Simulation summary

Calculations on BeHg2TeSe2 in Cmc21 with r2SCAN yield an electron effective mass of 0.08 electron masses.
Calculations on monoclinic gallia with r2SCAN yield a shortest distance from O to its first shell of neighbours of 1.834 Å and a longest distance from O to its first shell of neighbours of 2.076 Å.
With v2-sregTM, we obtain for Zr₃HfI₈ in R3m, #160 an electron effective mass of 0.52 electron masses.
With r2SCAN, we obtain for GaZr₅ in P4/mmm, #123 a formation energy of -0.16 eV per atom.
Calculations on TiY₃O in Pm3̄m, #221 with LDA yield a magnetic moment of 0.00 μB per atom.
Calculations on mercury(II) fluoride in Fm3̄m, #225 with LDA (remark: doubtful: it includes the strain energy of another functional's geometry) yield a formation energy of -1.61 eV per atom. Experimentally, HgF2 (Fm-3m) has a formation enthalpy of -418 kJ/mol (298 K).
With LDA, we obtain for Al₃InP₃Sb in Pmm2, #25 (+1.5% biaxial strain in the (001) plane) a volume of 23.4 Å³ per atom.
Calculations on Pt₃SSe₂Te₃ in P3m1, #156 (+3% uniaxial strain along [1-100]) with rVV10 yield an energy relative to the unstrained cell of 6.363 meV/atom and a uniaxial stress, positive in tension of 2.934 GPa.
Calculations on Y₄S₃O₄ in Amm2, #38 with r²SCAN+D3(BJ) yield an electron effective mass of 0.37 electron masses.
Calculations on Ba2AlBiO6 in Fm-3m with MACE-MPA-0+D3(BJ) (machine-learned potential) yield a bulk modulus of 130 GPa.
Calculations on VSSe in P3m1 with r²SCAN+D3(BJ) (remark: without LO-TO splitting) yield a highest zone-center phonon of 426 cm⁻¹.
Calculations on AlIn₂Sc₂N₅ in R3̄m, #166 with LDA yield a hole mass (harmonic mean over directions) of 0.645 m_e.